| Compound | Symmetry | Method | Result |
|---|---|---|---|
| PtGe₂(110) | Pnnm | DFT-r2SCAN | surface energy per unit area 0.99 J/m² |
| Rh₂InTe | P2₁/c | DFT-r2SCAN | volume 18.9 Å³/atom |
| Ag₃BiTe₄ | P1̄ | DFT-HSE06 | computed E_gap 0.23 eV |
| La₂SiO₄Se(011) | Pbcm | DFT-r2SCAN | surface energy per unit area 0.83 J/m² |
| BaCuScSe₃ | Cmcm | r2SCAN+rVV10 | hydrogenic acceptor ionization energy E_A 33.4 meV; effective acceptor Bohr radius a_A 12.0 Å; hydrogenic donor ionization energy E_D 41.2 meV; effective donor Bohr radius a_D 9.9 Å; static dielectric constant for point-charge screening 17.7 |
| Al₂BiAs | I4̄2d | QSGW with the vertex | QP energy gap at the vertex-corrected QSGW level 1.77 eV; vertex-corrected QSGW direct band gap 1.77 eV |
| CaCu₄P₂(211) | P4₂/mnm | DFT-r2SCAN | work function Φ 4.09 eV |
| Sc₈CN₃ | R3̄m | r2SCAN, with the LDA for the positron | perfect-crystal positron annihilation lifetime 193 ps |